DFT results

Task: estimate the ωB97X-D3(BJ) result for gaseous Y(NH2NH)Cp2.
Answer: μ 2.26 D

Q: What does rev-vdW-DF2//r2SCAN+rVV10 give for Hf(OtBu)4 adsorbed on Si0.5Ge0.5(100)-(2×1), with one H on each dimer atom (molecularly adsorbed at 0.41 per nm²) (remark: not checked against measurements; one random arrangement of the alloy)?
A: The E_ad (negative values indicate attraction to the surface) is -0.63 eV.